Co3Ta in I4/mmm, same cell size and shape as TaIr3 / PBEsol / elastic constant C13 46.14 GPa / elastic constant C33 80.42 GPa / elastic constant C44 65.96 GPa / largest spin moment on one atom 1.240 μB / Poisson's ratio (Hill average) 0.205 / longitudinal speed of sound in a polycrystal 3.567 km/s
TcRb3O4 in I-42m / RS-DDH / computed band gap 3.38 eV
Sc4GaC2Bi in P-6m2 / HSE06 / energy of formation -0.75 eV per atom
GaTa2 in I4/mmm, same cell size and shape as Ta2Cd / r2SCAN / density of states within about 0.2 eV of the Fermi level 0.900 states/eV per atom / mean Fermi velocity 3.411 10⁵ m/s
Sr3HfMn2O9 in P-3m1 / LDA+U / largest spin moment on one atom 2.909 μB
Cu3VSSe3 in R3m / r2SCAN / hole mass (harmonic mean over directions) 0.597 m_e / shear modulus (Hill average) 24.84 GPa / Young's modulus (Hill average) 62.17 GPa / elastic constant C11 75.47 GPa / elastic constant C12 24.68 GPa
Ni6MnCr in P4/mmm / LDA / net moment 0.70 μB per atom
Zn4MgS3Se2 in I-4m2, same cell size and shape as CdZn4S3Se2 / r2SCAN / hole mass (harmonic mean over directions) 0.415 m_e